VSi2 (space group No. 180), 0.2 at.% excess V | RPBE + dilute-defect thermodynamics (remark: the same calculation in r2SCAN missed its lab check on diffusion in compounds; a lower path may exist) | Q_eff for basal-plane diffusion via V vacancies at 300 °C, E_f + Em 7.70 eV | apparent basal-plane diffusion activation energy at 300 °C, Si antisite–vacancy complex mechanism, formation plus migration 12.24 eV | effective activation energy for V interstitial-mediated diffusion in the basal plane at 300 °C (formation + migration) 5.33 eV
reaction HCl* → Cl* + H* on Al-terminated θ-CuAl2(001) precovered with 5.5 Cl per nm², 1.46 nm² cell | RPBE//rev-vdW-DF2 (remark: an adsorbed state may be short-lived) | energy barrier for the surface reaction from the adsorbed initial state 0.51 eV
oxygen vacancy (V_O) in amorphous indium gallium zinc oxide with In:Ga:Zn = 2:1:3, 162-atom sample no. 1 | DD-PBE0 (remark: a learned potential made the glass; not checked against measurements) | energy separation EC − ET for the +2/0 transition between the lowest-energy sites of the two charge states -0.32 eV
Li_i in a-C:H with 36 at.% H, charge +1, Fermi level at mid-gap, mean over cells' lowest sites | PBEsol on r2SCAN geometries (remark: not checked against measurements; the glass is a bond-switching model) | solution energy relative to bulk Li -0.05 eV | formation energy with μ_Li set to the energy of an isolated Li atom -1.73 eV
reaction RuO2F(g) + e⁻ → RuO2(g) + F⁻(g) | ωB97M-V//ωB97X-D3(BJ) (remark: not checked against measurements) | reaction threshold energy from thermochemistry at 0 K 0.53 eV
amorphous Al2O3 with 7.2 OH per nm², reaction MoCl5 → MoCl4* + Cl* at a full inhibitor layer of 1,2,4-triazole (bound by triazole + OH* → C2H2N3* + H2O; 2.7 per nm²), 1.11 nm² cell, gas at 10 Pa | transition-state theory on rev-vdW-DF2//r2SCAN+rVV10 (remark: not checked against measurements; from a constrained structure, not a true saddle; one patch of a glass that a learned potential made; the slab has a lower form; the top may be a constrained point on the way into the layer; with estimated vibrations) | log k (base 10, k in s⁻¹) for the surface reaction from the adsorbed state at 400 °C 3.3
single interstitial K atom in a-Si2N2O, charge +1, mean over cells' lowest sites | r²SCAN (remark: a learned potential made the glass; the guest binds to a flaw of the glass in some cells) | net atomic charge of K from Bader analysis 0.87 e | total spin magnetic moment 0 Bohr magnetons
V_O in low-density a-InGaZnO4 (5.53 g/cm³), 168-atom sample no. 5 | HSE06 (relaxed in HSE06) (remark: a learned potential made the glass; not checked against measurements; corrected for the glass's own relaxation) | percolation threshold energy for long-range hopping above the most stable site, charge state +2 1.52 eV
a-In–Ga–Zn–O with cation ratio In:Ga:Zn = 1:4:1, O atom (neighbours Ga at 1.80 Å (which has 3 O), Ga at 1.86 Å (4 O), In at 2.60 Å (6 O); 2.96 Å from the defect) at an O vacancy (charge +1; the missing O was bonded to 1 In and 2 Ga; nearest metals Ga at 1.8 Å, Ga at 1.9 Å, In at 2.2 Å, Ga at 3.0 Å and Ga at 3.2 Å) | HSE06 on r2SCAN geometries (remark: not checked against measurements; a learned potential made the glass; this form is never the stable one in HSE06) | A_iso(¹⁷O) -26.2 MHz | smallest-magnitude principal value of the ¹⁷O hyperfine tensor -12.2 MHz | ¹⁷O hyperfine coupling Ayy (intermediate-magnitude principal value) -13.0 MHz | oxygen-17 principal hyperfine parameter A of largest magnitude -53.3 MHz
one Ru atom on free-standing graphene with a divacancy rebuilt as three pentagons and three heptagons | r2SCAN+rVV10 (remark: not checked against measurements) | through-sheet diffusion barrier from where the atom lands 3.05 eV
the gas-phase ion-pair formation e⁻ + TaF5(thf) → TaF4(thf)⁺ + F⁻ + e⁻, thf: tetrahydrofuran | r2SCAN-D4//ωB97X-D3(BJ) (remark: not checked against measurements) | reaction threshold energy from thermochemistry at 0 K 9.02 eV
SiH3Cl* -> SiH2Cl* + H* on RhSi(011) with the MnP structure, Si-terminated, in the b < a < c setting | harmonic transition-state theory on RPBE//rev-vdW-DF2 | decadic logarithm of the forward rate coefficient in s⁻¹ at 200 °C 10.8 | decadic logarithm of the forward rate coefficient in s⁻¹ at 300 °C 11.1 | decadic logarithm of the forward rate coefficient in s⁻¹ at 400 °C 11.4 | log10 of the reverse rate constant in s⁻¹ at 300 °C, per site at unit coverages 3.5 | log10 of the reactive sticking coefficient at 300 °C -5.8